DFT results

BaAuSn3 (I4mm) by phonons alone in r2SCAN, at 300 K → electron MFP at 300 K from r²SCAN 12.6 nm
KBaNb2O6 (P4/mmm) by phonons alone in r2SCAN, at 300 K → electron MFP at 300 K from r²SCAN 10.9 nm
PrNi2Si2 (I4/mmm) by phonons alone in r2SCAN, at 300 K → electron MFP at 300 K from r²SCAN 6.9 nm
SrMg2In2 (I4/mmm) by phonons alone in r2SCAN, at 300 K → electron MFP at 300 K from r²SCAN 8.7 nm
PbNbS2 (P-6m2) by phonons alone in r2SCAN, at 300 K → electron MFP at 300 K from r²SCAN 13.9 nm
Na2Au (I4/mcm) by phonons alone in r2SCAN, at 300 K → electron MFP at 300 K from r²SCAN 31.4 nm
LiSr2Pd2 (Immm) by phonons alone in r2SCAN, at 300 K → electron MFP at 300 K from r²SCAN 17.0 nm
CaPt2B (P6222) by phonons alone in r2SCAN, at 300 K → electron MFP at 300 K from r²SCAN 3.4 nm
HfCo2Si2 (I4/mmm) by phonons alone in r2SCAN, at 300 K → electron MFP at 300 K from r²SCAN 11.1 nm
KBe2Sb2 (I4/mmm) by phonons alone in r2SCAN, at 300 K → electron MFP at 300 K from r²SCAN 7.9 nm
LiNiSn (P63/mmc) by phonons alone in r2SCAN, at 300 K → electron MFP at 300 K from r²SCAN 10.8 nm
LiNi6Si4 (P-6m2) by phonons alone in r2SCAN, at 300 K → electron MFP at 300 K from r²SCAN 9.0 nm
LaOs2SiP (I4mm) by phonons alone in r2SCAN, at 300 K → electron MFP at 300 K from r²SCAN 6.1 nm
LuPaPt4 (I4mm) by phonons alone in r2SCAN, at 300 K → electron MFP at 300 K from r²SCAN 15.3 nm
LiMgPdAl (P4/nmm) by phonons alone in r2SCAN, at 300 K → electron MFP at 300 K from r²SCAN 15.7 nm
CaCu2Si (P63/mmc) by phonons alone in r2SCAN, at 300 K → electron MFP at 300 K from r²SCAN 11.8 nm